First-principles data

We ran HISS on O vacancy with added N near the amorphous Al2O3/amorphous InGaZn4O7 interface (depth in a-InGaZn4O7 = 1.0 Å, relative to interface 1) (remark: one site in one model; a metastable level in HSE06; a nearby site is lower; a lower state of another sort isn't counted; includes a wider rearrangement of the stack; an unsure charge correction; the same calculation in HSE06 missed its lab check) and found that its ε(+5/+4) − E_VBM, a-InGaZn4O7 is 1.45 eV.

When O vacancy with added N near the amorphous HfO2/amorphous InGaZn4O7 interface (depth in a-InGaZn4O7 = 2.7 Å, relative to interface 1) is calculated with TASK (remark: one site in one model; a metastable level in HSE06; the glass itself may hold the carrier; the defect moves or rebonds away from this site; includes a wider rearrangement of the stack; an unsure charge correction; its depth differs with its charge; the same calculation in HSE06 missed its lab check), the ε(+4/+3) − E_VBM, a-InGaZn4O7 is 1.35 eV and the ε(+3/+2) − E_VBM, a-InGaZn4O7 is 1.35 eV.